- tetragonal strontium tantalum oxide Sr₃Ta₂O₇ [I4/mmm, no. 139]: PBEsol density of states within about 0.4 eV of the Fermi energy 0.218 states/eV per atom
- Ba3UFeSe6 [R-3c]: PBEsol (remark: not the ground state) density of states within about 0.4 eV of the Fermi energy 0.850 states/eV per atom, spin polarization near the Fermi level 34.04 %, max. atomic spin moment ms 2.907 μ_B
- rhombohedral bismuth ferrite: PBEsol+U max. atomic spin moment ms 4.176 μ_B [experimental value: ordered moment 3.7 μB (perovskite, for Fe, neutron diffraction)]
- hexagonal cesium lanthanum telluride CsLaTe₂ [P6₃/mmc, no. 194]: r²SCAN ΔHf -1.78 eV/atom
- monoclinic hafnium niobium titanium carbide HfNbTi₂C₄(010) slab [Cm, no. 8], 4.7 Å film: PBEsol density of states within about 0.2 eV of the Fermi energy 0.467 states/eV per atom
- BGaNP, In_Ga defect in a sheet, 1 in 8: HISS computed largest eigenvalue gap in the neighborhood of the Fermi level 2.623 eV, computed ε(lowest unoccupied) − ε(highest occupied) 2.623 eV
- hexagonal hafnium nitride Hf₃N [P6₃22, no. 182]: LDA+SOC (remark: doubtful: the average over energy may be far from the value at the Fermi level itself, and can even change the other way) density of states within about 0.4 eV of the Fermi energy 0.577 states/eV per atom
- wurtzstannite Cu₂GeHgS₄, In_Ge defect, 1 in 4: HSE06 (remark: doubtful: the k-mesh, or the interpolation on it, may be too coarse) computed largest eigenvalue gap in the neighborhood of the Fermi level 1.185 eV [experimental value: undoped Cu2GeHgS4 (high-temperature orthorhombic, Pmn21): band gap 1.6 eV]
- monoclinic GeN₂Sr₆(110) slab [C2/m, no. 12], 9.5 Å film: r²SCAN workfunction 2.46 eV
- rhombohedral indium gallium phosphide In₂GaP₃ [R3, no. 146], Si_In defect (site 2 of 2), 1 in 16: LDA (remark: doubtful: it includes the strain energy of another functional's geometry) substitution energy 0.69 eV
- LiScSi2O6 [C2/c], (001) surface, 5.0 Å film: MS-PBEl ionization energy 6.14 eV
- tetragonal Ba₃ClInS₄ [I4/mcm, no. 140], V_Ba× defect (10-fold site), 36-atom cell: r²SCAN avg. 1NN radial relaxation around the defect (+ outward, − inward) 0.183 angstrom, maximum atomic displacement in the host lattice 0.260 angstrom
- Hf3Zr2Mn [Cmmm], (100) surface, 4.9 Å film: rev-vdW-DF2 computed E_gap 0.00 eV
- tetragonal ordered WGe₀.₂₅Si₁.₇₅ [P4mm, no. 99], Ga_Si defect (site 4 of 5), 1 in 28: PBEsol density of states within about 0.4 eV of the Fermi energy 0.175 states/eV per atom
- MnFe3Co2 [Cmmm], (010) surface, 11.9 Å film: LDA net magnetization 2.03 μB per atom
- orthorhombic niobium nickel arsenide NbNiAs(001) slab [Pnma, no. 62], 7.2 Å film: r2SCAN+rVV10 workfunction 3.96 eV
- trigonal hafnium zirconium gold antimonide Hf₃Zr₃AuSb₂ [P31m, no. 157], As_Sb defect, 1 in 6: MS0 (remark: doubtful: it includes the strain energy of another functional's geometry) substitution energy -0.47 eV
- tetragonal intermetallic Mg₂Au₂Ag [P4/mbm, no. 127], V_Au× defect, 30-atom cell: r²SCAN avg. 1NN radial relaxation around the defect (+ outward, − inward) -0.089 angstrom, maximum atomic displacement in the host lattice 0.264 angstrom
- ScHfPd4Ga2 [P-6m2], Zr substituting for Hf, 1 in 4: r2SCAN+SOC density of states within about 0.4 eV of the Fermi energy 0.517 states/eV per atom
- tetragonal intermetallic YCu₄Al₂(101) slab [I4/mmm, no. 139], 7.9 Å film: HISS computed E_gap 0.00 eV
- orthorhombic calcium platinum hydride CaPtH₄(100) slab [Immm, no. 71], 9.6 Å film: PBEsol E_vac − E_CBM 3.69 eV
- WMoGe2Si2 [P4/mmm], (110) surface, 9.2 Å film: r2SCAN+SOC (remark: doubtful: it includes the strain energy of another functional's geometry) surface energy 2.06 J m-2
- orthorhombic intermetallic FeIr₂Rh [Pmm2, no. 25]: HSE06 (remark: not the ground state) computed E_gap 0.00 eV
- monoclinic yttrium palladium platinum silicide Y₂Pd₅PtSi [Cm, no. 8]: AM05 (remark: doubtful: it includes the strain energy of another functional's geometry) ΔHf -0.93 eV/atom
- trigonal intermetallic AuCuSn₂ [P3m1, no. 156], In_Sn defect (site 4 of 8), 1 in 24: optB88-vdW density of states within about 0.4 eV of the Fermi energy 0.343 states/eV per atom
- monoclinic intermetallic Sc₂AgGa₂(010) slab [C2/m, no. 12], 4.2 Å film: MACE-MPA-0 (machine-learned potential) surface energy 1.16 J m-2
- C15 Cr₂Nb, Cu_Cr defect, 1 in 16: vdW-DF-cx (remark: doubtful: the average over energy may be far from the value at the Fermi level itself, and can even change the other way) density of states within about 0.4 eV of the Fermi energy 1.055 states/eV per atom
- monoclinic As₂O₂S [C2, no. 5]: rev-vdW-DF2 bulk modulus 18 GPa
- Ba4MgAg2 [P63/mmc], neutral Mg-on-Ag antisite, 42-atom cell: HSE06 density of states within about 0.4 eV of the Fermi energy 0.827 states/eV per atom
- tetragonal hafnium tantalum silicide HfTaSi(100) slab [P4/nmm, no. 129], 7.6 Å film: HISS density of states within about 0.2 eV of the Fermi energy 0.684 states/eV per atom
- KAl2NbO6 [C2/c]: TASK computed Eg^dir 5.217 eV
- tetragonal intermetallic Pt₂Ni₃Al₅(110) slab [P4/mmm, no. 123], 8.3 Å film: r²SCAN surface energy 1.45 J m-2